Q: What does DFT (r2SCAN) give for alpha-BaCu2Se2?
A: The single-axis rms displacement u_rms (Ba, 298 K) is 0.099 Å, the single-axis rms displacement u_rms (Cu, 298 K) is 0.133 Å and the single-axis rms displacement u_rms (Se, 298 K) is 0.094 Å.

Q: What does DFT (r2SCAN) give for ytterbium oxysulfide in P-3m1, #164?
A: The single-axis rms displacement u_rms (Yb, 298 K) is 0.064 Å, the single-axis rms displacement u_rms (O, 298 K) is 0.074 Å and the single-axis rms displacement u_rms (S, 298 K) is 0.074 Å.

Task: estimate the DFT (r2SCAN) result for Na4TiO4 in P-1.
Answer: single-axis rms displacement u_rms (Na, 298 K) 0.112 Å, single-axis rms displacement u_rms (Ti, 298 K) 0.079 Å and single-axis rms displacement u_rms (O, 298 K) 0.104 Å

Task: estimate the r2SCAN+U result for BaMn(PO4)2 in P-3.
Answer: single-axis rms displacement u_rms (Ba, 298 K) 0.092 Å, single-axis rms displacement u_rms (Mn, 298 K) 0.061 Å, single-axis rms displacement u_rms (P, 298 K) 0.065 Å and single-axis rms displacement u_rms (O, 298 K) 0.089 Å